| crystal | system | method | remark | result |
|---|---|---|---|---|
| gaseous SrCp2 | name: bis(cyclopentadienyl)strontium | ωB97M-V//ωB97X-D3(BJ) | - | Sr 5s character of the excess-electron orbital in the relaxed anion 57 %; fraction of the relaxed anion's excess-electron orbital outside the occupied free-atom shells 40 %; root-mean-square radius of the excess electron's orbital at the optimized anion geometry 3.9 Å |
| gaseous Sr(C5Me5)2 | name: bis(pentamethylcyclopentadienyl)strontium | ωB97M-V//ωB97X-D3(BJ) | more diffuse functions might bind the anion more | Sr 5s character of the excess-electron orbital in the relaxed anion 50 %; C 2s character of the excess-electron orbital in the relaxed anion 5 %; fraction of the relaxed anion's excess-electron orbital outside the occupied free-atom shells 41 %; root-mean-square radius of the excess electron's orbital at the optimized anion geometry 4.5 Å |
| gaseous SrH2 | name: strontium dihydride | ωB97M-V//ωB97X-D3(BJ) | - | Sr 5s character of the excess-electron orbital in the relaxed anion 44 %; H 1s character of the excess-electron orbital in the relaxed anion 13 %; fraction of the relaxed anion's excess-electron orbital outside the occupied free-atom shells 43 %; root-mean-square radius of the excess electron's orbital at the optimized anion geometry 3.3 Å |
| gaseous SrF2 | name: strontium difluoride | ωB97M-V//ωB97X-D3(BJ) | - | Sr 5s character of the excess-electron orbital in the relaxed anion 62 %; fraction of the relaxed anion's excess-electron orbital outside the occupied free-atom shells 36 %; root-mean-square radius of the excess electron's orbital at the optimized anion geometry 3.3 Å |